{"formula": "barium cobalt rhenium oxide (Ba2CoReO6)", "sg": "Fm-3m, no. 225", "case": "Fe(Co) center, 1 in 4", "xc": "r2SCAN+rVV10", "remark": "not the ground state; doubtful", "substitution energy [eV]": -0.68}
{"formula": "SrZnSb2", "sg": "I4/mmm", "case": "neutral Zn-on-Sb antisite (8-fold site), 40-atom cell", "xc": "BLYP", "calculated gap between filled and empty levels [eV]": 0.000}
{"formula": "o-hafnium(IV) oxide", "sg": "Pca21, no. 29", "case": "Pb(Hf) center, 25% Pb", "xc": "DD-r2SCANH", "calculated widest gap near the Fermi level [eV]": 4.062, "calculated gap between filled and empty levels [eV]": 4.062, "experimental value": "undoped HfO2 (amorphous): band gap 5.7 eV (electron energy loss spectroscopy)"}
{"formula": "nickel indium antimonide (Ni6InSb)", "sg": "P-6m2, no. 187", "xc": "HSEsol", "density of states within about 0.4 eV of the Fermi level [states/eV per atom]": 0.442}
{"formula": "scandium silicide (Sc3Si)", "sg": "Pnma, no. 62", "case": "(110) surface plane, 8.2 Å film", "xc": "PBEsol", "density of states within about 0.2 eV of the Fermi level [states/eV per atom]": 1.446}
{"formula": "cesium magnesium tin silicide (Cs4Mg2SnSi)", "sg": "Amm2, no. 38", "xc": "BEEF-vdW", "remark": "doubtful", "hole mass (harmonic mean over directions) [m_e]": 0.928}
{"formula": "Fe-Ir-Ni compound FeIr2Ni8", "sg": "C2/m, no. 12", "case": "(001) surface plane, 10.9 Å film", "xc": "HSE06", "remark": "doubtful: it includes the strain energy of another functional's geometry", "surface energy [J/m²]": 2.30}
{"formula": "vanadium cobalt germanide (VCoGe)", "sg": "Pnma, no. 62", "case": "(010) surface plane, 7.3 Å film", "xc": "PBEsol", "surface energy [J/m²]": 2.61}
{"formula": "Co-Cu-Al compound CoCu2Al", "case": "(11-20)-oriented film, about 8 Å thick, with In for the outermost Al", "xc": "PBEsol", "density of states within about 0.2 eV of the Fermi level [states/eV per atom]": 0.772, "spin polarisation near the Fermi level [%]": -40.48, "largest spin moment on one atom [μB]": 1.534}
{"formula": "nickel hafnium germanide (Ni2HfGe2)", "sg": "I4/mmm, no. 139", "case": "(100) surface plane, 3.8 Å film", "xc": "r2SCAN", "work function [eV]": 4.49}
{"formula": "lithium bismuth oxide (Li3BiO4)", "sg": "Fmmm, no. 69", "xc": "PBEsol", "remark": "doubtful: it relaxed to a cell whose proportions differ from the given one's by over 8%", "volume [Å³ per atom]": 9.9}
{"formula": "Hf-Co-Ga compound Hf3Co2Ga4", "sg": "P3, no. 143", "case": "neutral V(Co) center (next to 6 Ga and 3 Hf), 27-atom cell", "xc": "PBEsol", "density of states within about 0.4 eV of the Fermi level [states/eV per atom]": 0.486}
{"formula": "strontium copper manganese selenide (SrCuMnSe3)", "sg": "Cmcm, no. 63", "case": "neutral Se(i) center, 36-atom cell", "xc": "HSEsol", "net spin moment of the cell [μB]": 24.01, "largest spin moment on one atom [μB]": 4.429}
{"formula": "Hg5Se2Te3", "sg": "I-4m2, no. 119", "xc": "PBEsol", "elastic constant C44 [GPa]": 19.06, "Poisson's ratio (Hill average)": 0.366, "longitudinal speed of sound in a polycrystal [km/s]": 2.830, "transverse speed of sound in a polycrystal [km/s]": 1.300, "elastic Debye temperature [K]": 136.9}
{"formula": "niobium vanadium boride (NbV3B4)", "sg": "Cm, no. 8", "xc": "PET-MAD-S 1.6 (machine-learned potential)", "formation energy [eV per atom]": -0.84}
{"formula": "Au3Ag8", "case": "(100) film, about 9 Å thick ({510} on the underlying cubic axes), with Cu for the outermost Ag", "xc": "r2SCAN", "density of states within about 0.2 eV of the Fermi level [states/eV per atom]": 0.256}
{"formula": "rubidium copper hafnium telluride (Rb2Cu2HfTe4)", "sg": "C2/m, no. 12", "xc": "PET-MAD-S 1.6 (machine-learned potential)", "formation energy [eV per atom]": -0.86}
{"formula": "α-uranic oxide(10-10) slab", "sg": "P-3m1, no. 164", "case": "9.8 Å film", "xc": "PBEsol", "surface energy [J/m²]": 0.68}
{"formula": "Ta2W2SSe7", "sg": "P3m1, no. 156", "case": "neutral Se(Ta) center (site 2 of 2), 36-atom cell", "xc": "HSE06+D3(BJ)", "density of states within about 0.4 eV of the Fermi level [states/eV per atom]": 0.176}
{"formula": "Li4Fe3CoO8", "sg": "C2/m", "case": "neutral Li-on-Fe antisite (site 2 of 2), 32-atom cell", "xc": "PBEsol", "remark": "doubtful: the cells may be in different spin or electronic states, so their differences needn't come from the stated change", "density of states within about 0.4 eV of the Fermi level [states/eV per atom]": 0.424, "spin polarisation near the Fermi level [%]": -89.28, "net spin moment of the cell [μB]": 7, "largest spin moment on one atom [μB]": 1.178}
{"formula": "CaLaCo4As4", "sg": "P4/mmm", "xc": "r2SCAN", "remark": "doubtful", "shear modulus (Hill average) [GPa]": 52.68, "Young's modulus (Hill average) [GPa]": 133.6, "elastic constant C11 [GPa]": 207.3, "elastic constant C12 [GPa]": 36.94, "elastic constant C13 [GPa]": 78.17, "elastic constant C33 [GPa]": 98.81}
{"formula": "Fe-Ni compound Fe4Ni", "sg": "R-3m, no. 166", "case": "(10-11) surface plane, 8.4 Å film", "xc": "SOGGA", "remark": "doubtful: it includes the strain energy of another functional's geometry", "surface energy [J/m²]": 2.78}
{"formula": "dicobalt diphosphate(010) slab", "sg": "P21/c, no. 14", "case": "4.8 Å film", "xc": "r2SCAN+rVV10", "remark": "not the ground state", "electron affinity [eV]": 4.94}
{"formula": "Ga3Al4BN8", "sg": "Cm, no. 8", "case": "Sn(Ga) center (site 2 of 2), 1 in 12", "xc": "r2SCAN+rVV10", "calculated widest gap near the Fermi level [eV]": 2.324, "calculated gap between filled and empty levels [eV]": 0.313}